First-principles data

* Cs2MnI6 (Fm-3m): r2SCAN+U+rVV10 volume 40.3 Å³ per atom
* RbAgPdF₅ (Imma): r2SCAN volume 17.0 Å³ per atom
* Fr2NaTbBr6 (Fm-3m): r2SCAN+rVV10 volume 35.8 Å³ per atom
* La₃Ir₃Ga (Cmcm): r2SCAN volume 22.8 Å³ per atom
* Sr₂Au₄Sn₃Ge (P4̄m2): r2SCAN volume 24.4 Å³ per atom
* Sr₃Ti₂O₆ (Immm): r2SCAN+U volume 14.1 Å³ per atom
* NiRu₂Al₃ (P4/mmm): r2SCAN volume 12.8 Å³ per atom
* Ag₂ZnBr₂Cl₂ (Pmn2₁): r2SCAN+rVV10 volume 25.9 Å³ per atom